First-principles data

[HSE06 (partly with r2SCAN force constants) + T-matrix and Boltzmann transport] AlN, substitutional tantalum impurity at the aluminum site, 1×10²⁰ defects per cm³ in the +1 charge state, 1 unpaired spin each, without phonon-carrier scattering, isotropic average (remark: the same calculation in r2SCAN missed its lab check on dopants that give free carriers; the defect's scattering is probably a little low; leaves out scattering by the defect's spin or reorientation; from a small supercell, whose images affect the defect strongly; the force constants are rough): reduction of the lattice thermal conductivity at 300 K = 70 %, added thermal resistivity at 300 K = 6.9 m K/kW
[PBEsol (partly with r2SCAN force constants) + T-matrix and Boltzmann transport] tetragonal GeO2, substitutional carbon impurity at the oxygen site, 1×10²⁰ defects per cm³ in the -1 charge state, 1 unpaired spin each, without phonon-carrier scattering, isotropic average (remark: the same calculation in r2SCAN missed its lab check on dopants that give free carriers; the defect's scattering is probably a little low; leaves out scattering by the defect's spin or reorientation): reduction of the lattice thermal conductivity at 300 K = 8.8 %, added thermal resistivity at 300 K = 2.1 m K/kW
[PBEsol (partly with r2SCAN force constants) + T-matrix and Boltzmann transport] AsGa, interstitial tantalum, q = +2, S = 3/2, without phonon–carrier scattering, n_def = 1×10²⁰ cm⁻³ (remark: the same calculation in r2SCAN missed its lab check on dopants that give free carriers; the defect's scattering is probably a little low; leaves out scattering by the defect's spin or reorientation): reduction of the lattice thermal conductivity at 300 K = 49 %, added thermal resistivity at 300 K = 27 m K/kW
[HSE06 (partly with r2SCAN force constants) + T-matrix and Boltzmann transport] beta-N4Si3, substitutional iridium impurity at the silicon site, defect charge +1, conc. 1E20 cm-3, w/o free-carrier scattering, directional avg. (remark: the same calculation in r2SCAN missed its lab check on dopants that give free carriers; the defect's scattering is probably a little low; this method makes the pure crystal's conductivity far too high; a defect's relative effect may be much too large): reduction of the lattice thermal conductivity at 300 K = 74 %